{"formula": "Ge5 Si1", "sg": "No. 156", "case": "at a pressure of 1.5 GPa", "xc": "PBEsol", "lowest ω_opt(Γ) (< 0 if imaginary) [cm-1]": 53.64}
{"formula": "PaOBr3 (protactinium oxytribromide)", "sg": "No. 12", "xc": "rVV10", "lowest ω_opt(Γ) (< 0 if imaginary) [cm-1]": 27.17}
{"formula": "Ba2PbSnSe6 (barium lead tin selenide)", "sg": "No. 123", "xc": "SevenNet-l3i5 (machine-learned potential)", "lowest ω_opt(Γ) (< 0 if imaginary) [cm-1]": -66.45}
{"formula": "YAl2 (yttrium dialuminide)", "sg": "No. 227", "xc": "PBE", "lowest ω_opt(Γ) (< 0 if imaginary) [cm-1]": 157.9}
{"formula": "CuAlI4 (copper aluminum iodide)", "case": "nanosheet, biaxial in-plane strain ε = +1%", "xc": "MACE-MPA-0 (machine-learned potential)", "lowest ω_opt(Γ) (< 0 if imaginary) [cm-1]": -31.97}
{"formula": "hexagonal gallium(III) phosphide", "case": "under uniaxial strain of -1% in the [11-20] direction", "xc": "SevenNet-0+D3(BJ) (machine-learned potential)", "lowest ω_opt(Γ) (< 0 if imaginary) [cm-1]": 79.73}
{"formula": "intermetallic LiMg2Pt", "sg": "No. 225", "xc": "PET-OMAD-S (machine-learned potential)", "lowest ω_opt(Γ) (< 0 if imaginary) [cm-1]": 157.7}
{"formula": "In5PAs4", "sg": "R3m", "xc": "SevenNet-0+D3(BJ) (machine-learned potential)", "lowest ω_opt(Γ) (< 0 if imaginary) [cm-1]": 30.29}
{"formula": "CsRe2P2", "sg": "I4/mmm", "case": "on the lattice of CsMn2P2", "xc": "PBEsol", "lowest ω_opt(Γ) (< 0 if imaginary) [cm-1]": 79.23}
{"formula": "ordered Ta0.5Nb0.5P", "sg": "No. 44", "xc": "PET-OMat-S (machine-learned potential)", "lowest ω_opt(Γ) (< 0 if imaginary) [cm-1]": 59.42}
{"formula": "half-Heusler yttrium platinum antimonide", "xc": "PBEsol", "lowest ω_opt(Γ) (< 0 if imaginary) [cm-1]": 132.6}
{"formula": "NbCoPb", "sg": "F-43m", "case": "+4.5% biaxial strain in the (110) plane", "xc": "PBE", "lowest ω_opt(Γ) (< 0 if imaginary) [cm-1]": 141.1}
{"formula": "WZ aluminum arsenide", "xc": "PBE", "lowest ω_opt(Γ) (< 0 if imaginary) [cm-1]": 70.86}
{"formula": "GaAl5PAs5", "sg": "P3m1", "xc": "SevenNet-l3i5 (machine-learned potential)", "lowest ω_opt(Γ) (< 0 if imaginary) [cm-1]": 39.70}
{"formula": "Na2ZnHfO4", "sg": "C2/m", "case": "+3.6% shear strain between [010] and [100]", "xc": "SevenNet-l3i5+D3(BJ) (machine-learned potential)", "lowest ω_opt(Γ) (< 0 if imaginary) [cm-1]": 102.0}
{"formula": "TaGaB4", "sg": "Pmmm", "xc": "MACE-MPA-0 (machine-learned potential)", "remark": "doubtful: it relaxed to a cell whose proportions differ from the given one's by over 8%", "lowest ω_opt(Γ) (< 0 if imaginary) [cm-1]": -41.06}
{"formula": "Ba3 S4 Te3 Zr2", "sg": "No. 107", "xc": "PET-OMAD-S (machine-learned potential)", "lowest ω_opt(Γ) (< 0 if imaginary) [cm-1]": 22.29}
{"formula": "ordered ZnS0.5Se0.5", "sg": "No. 156", "case": "under biaxial strain of +4.5% in the (0001) plane, other dimensions fixed", "xc": "PBEsol", "lowest ω_opt(Γ) (< 0 if imaginary) [cm-1]": 34.44}
{"formula": "2H delafossite copper indium oxide", "xc": "PBE", "lowest ω_opt(Γ) (< 0 if imaginary) [cm-1]": 35.08}
{"formula": "trigonal tellurium", "case": "+3% axial strain along [1-100] at fixed cross-section", "xc": "PBE+D3", "lowest ω_opt(Γ) (< 0 if imaginary) [cm-1]": 72.13}
{"formula": "RuCoNiSi6", "sg": "Imm2", "xc": "PET-OMat-S (machine-learned potential)", "lowest ω_opt(Γ) (< 0 if imaginary) [cm-1]": 117.1}
{"formula": "Cd3 S3 Se1 Zn1", "sg": "No. 160", "xc": "PBEsol", "lowest ω_opt(Γ) (< 0 if imaginary) [cm-1]": 48.28}
{"formula": "Co5 Ge3 Ni2 Si1", "sg": "No. 187", "xc": "PET-OMat-S (machine-learned potential)", "lowest ω_opt(Γ) (< 0 if imaginary) [cm-1]": 71.06}
{"formula": "Ba2SrZr3O9 (barium strontium zirconium oxide)", "sg": "No. 164", "xc": "rigid-ion Morse (force field)", "lowest ω_opt(Γ) (< 0 if imaginary) [cm-1]": 81.05}